compound; case; theory; remark; shortest distance from the molecule's O to the surface's Ru [Å]; elongation of the molecule's most stretched O-H bond on adsorption [%]; net Bader charge of the adsorbed molecule [e]
bare ruthenium(0001); octylphosphonic acid adsorbed, A = 1.57 nm² per cell; r²SCAN+rVV10; crowded by its periodic images; 2.14; 3; -0.10